Calculated properties

Formula; Symmetry; System; Functional; Remark; Result
CdInSbS; Cm; -; optPBE-vdW; -; calculated bandgap energy 0.00 eV
CaAgMgSi2; I-4m2, No. 119; -; rev-vdW-DF2; -; density of electronic states g(E) within roughly 0.2 eV on either side of the Fermi level 0.194 states/eV per atom
Sr4SnTe5; I4/mmm, No. 139; uniaxial [001] strain of +1.5%, laterally clamped; evGW0@PBEsol; -; calculated bandgap energy 1.28 eV
KRbBi2S4; C2, No. 5; -; optB86b-vdW; -; CBM effective mass 0.51 m0
ScAgCuMg; F-43m, No. 216; -; LDA (VWN); -; calculated bandgap energy 0.00 eV
Gd2Si2O7; C2/m; -; DFT (PBEsol); without LO-TO splitting; highest phonon wavenumber at q = 0 (without LO–TO splitting) 1041 cm^-1
InGa6Sb5As2; R3m, No. 160; -; PET-MAD-S 1.6 (machine-learned potential); -; ΔE_f -0.28 eV per atom
Sc2GeSe; R-3m, No. 166; -; SevenNet-l3i5 (machine-learned potential); without LO-TO splitting; highest phonon wavenumber at q = 0 (without LO–TO splitting) 183 cm^-1
TaPtGa; F-43m; -; TASK; -; CBM effective mass 0.23 m0
Zr2Zn3Si; Pmm2; on the lattice of Zr2Zn3Ga; SG4; -; density of electronic states g(E) within roughly 0.2 eV on either side of the Fermi level 0.429 states/eV per atom
Mg3Pd2AuGa3; P-62m, No. 189; -; hybrid DFT (HSE06); doubtful: it includes the strain energy of another functional's geometry; ΔE_f -0.58 eV per atom
Pd3Cu5; Cmmm; +0.8% uniaxial strain along [001]; HSEsol; doubtful: it relaxed to a cell whose proportions differ from the given one's by over 8%; average volume per atom 12.7 Å3/atom
TaV2Ga; P4/mmm, No. 123; -; PET-OMAD-S (machine-learned potential); -; "C44 69.74 GPa; VRH Poisson's ratio 0.324; polycrystalline longitudinal sound velocity 4.974 km/s; transverse wave speed c_T in a polycrystalline solid 2.537 km/s; Debye characteristic temperature from elastic data 347.0 K"
HfSn3S6Se2; R-3m, No. 166; -; DFT (r2SCAN); doubtful: two programs disagree under PBEsol; lattice contribution to the thermal conductivity normal to the c axis at 300 K 2.966 W/mK
double perovskite tricalcium tungstate; -; under +0.75% shear between [100] and [010]; DFT (r2SCAN); -; "minimum optical phonon frequency ω_min at the Γ point (imaginary modes negative) 76.30 cm^-1; mean electronic dielectric constant ε_∞ 4.044; long-wavelength refractive index n_∞ averaged over polarisation directions 2.011"
CdGa4P4Se; R3m, No. 160; in the unit cell of CdGa4As4Se; PET-OMat-S+D3(BJ) (machine-learned potential); without LO-TO splitting; highest phonon wavenumber at q = 0 (without LO–TO splitting) 333 cm^-1
CaMg2Te3; Immm, No. 71; -; DFT (r2SCAN); -; ΔE_f -1.27 eV per atom
GaVO4; I-4; -; DFT (PBEsol); doubtful: two programs disagree under PBEsol; harmonic average of the effective mass of holes over crystal directions 4.448 m0
AgBC4P3N; R3m; -; DFT (r2SCAN); -; ΔE_f 0.76 eV per atom
La4N3; I4/mmm; -; DFT (PBEsol); -; bulk modulus 98 GPa
Cd4MgS3Te2; R3m; -; DFT (r2SCAN); -; harmonic average of the effective mass of holes over crystal directions 0.291 m0
Mg2Zr2Zn; I4/mmm, No. 139; -; PET-MAD-S 1.6 (machine-learned potential); -; average volume per atom 20.7 Å3/atom
Sr4CdPbP2As2; Pm, No. 6; -; DFT (r2SCAN); doubtful; CBM effective mass 0.89 m0
NiVP2; P63/mmc, No. 194; -; r²SCAN+rVV10; -; average volume per atom 12.7 Å3/atom
RbScS2; P63/mmc, No. 194; -; DFT (PBEsol); without LO-TO splitting; highest phonon wavenumber at q = 0 (without LO–TO splitting) 362 cm^-1
Lu3InC6N12; R3, No. 146; -; DFT (r2SCAN); doubtful: two programs disagree under PBEsol; CBM effective mass 1.91 m0
RbSbO2; C2/c, No. 15; -; PBEsol+D3(BJ); doubtful: it includes the strain energy of another functional's geometry; ΔE_f -1.63 eV per atom
Ti6Al3C2N; Cm; +2.4% biaxial strain in the (010) plane, other dimensions held; DFT (r2SCAN); -; "density of electronic states g(E) within roughly 0.4 eV on either side of the Fermi level 0.441 states/eV per atom; ΔE vs. the undeformed cell 17.35 meV per atom; avg. in-plane stress (+ = tension) 8.014 GPa"
HfZrSSe2Te; P1; -; DFT (LDA); doubtful: it includes the strain energy of another functional's geometry; ΔE_f -1.28 eV per atom
SnSiGe3O9; C2, No. 5; -; MACE-MPA-0 (machine-learned potential); doubtful: the cell and its end members may not have kept one structure; ΔE_mix vs. C2 SnGe4O9 and C2 SnSi4O9 28.19 meV per atom
BeHg2ZnTe4; R3m, No. 160; under biaxial strain of +2.4% in the (10-10) plane; DFT (r2SCAN); -; average volume per atom 31.2 Å3/atom
WCuAl4; P4/mmm, No. 123; -; hybrid DFT (HSE06); -; density of electronic states g(E) within roughly 0.2 eV on either side of the Fermi level 0.331 states/eV per atom